r2SCAN gives the recoil ejection of HfF2 from the surface of amorphous HfO2 with 6.7 OH per nm², then modified (OH replaced by F: 3.3 per nm²) (kick along the outward normal to the group HfF2 as a whole with ligands that it shared with its neighbours, which has 4 Hf-O and 1 F-Hf bonds to the surface and whose Hf lies 1.91 Å below the highest atom, 1.19 nm² cell at 0 K) (remark: a learned potential made the glass) a mean length of its Hf-O bonds to the surface before the kick of 2.10 Å, a length of the F-Hf bond anchoring it to the surface prior to recoil of 2.09 Å, a group-internal mean Hf–F bond length, pre-kick of 2.01 Å, an initial net Bader charge of the group of 1.22 e, a q(Hf) of the kicked atom (Bader partitioning, before recoil) of 2.69 e and a mean partial charge from Bader analysis on the hafnium attached to it before momentum transfer of 2.67 e.